Simulation summary

When GaInZn₃O₆ (R3m, no. 160) is calculated with HSE06 hybrid DFT (remark: doubtful: it includes the strain energy of another functional's geometry), the E_f is -1.66 eV per atom.

We ran optB86b-vdW on Cu5InTe (P4/mmm) and found that its E_f is 0.09 eV per atom.

We ran DFT (PBEsol) on VTiNbSi₆ (Fmm2, no. 42) and found that its E_f is -0.50 eV per atom.

When Pb₄SrBaAs₄ (P2/m, no. 10) is calculated with r²SCAN+rVV10+SOC, the E_f is -0.65 eV per atom.

When quaternary Heusler SnNiCoMn is calculated with PET-OMat-S (machine-learned potential), the E_f is -0.14 eV per atom.

When Sr₂LiNa₃O₄ (Cm, no. 8) is calculated with r2SCAN meta-GGA, the E_f is -2.05 eV per atom.

We ran PET-MAD-S 1.6 (machine-learned potential) on PbZnAg₂Te₄ (I4̄2m, no. 121) and found that its E_f is -0.24 eV per atom.

When ZrSe (Cmcm, no. 63) is calculated with r²SCAN-L, the E_f is -1.35 eV per atom.

When TiGe (P6₃/mmc, no. 194) is calculated with SevenNet-0 (machine-learned potential), the E_f is -0.56 eV per atom.

We ran HSE06 hybrid DFT on Mo₃TaW₂ (P2/m, no. 10) (remark: doubtful: it includes the strain energy of another functional's geometry) and found that its E_f is -0.07 eV per atom.

When AlLaOTe₂ (Pca2₁, no. 29) is calculated with DFT (PBEsol), the E_f is -1.68 eV per atom.

When ScSbSe (P4/nmm) is calculated with DFT (PBEsol), the E_f is -1.14 eV per atom.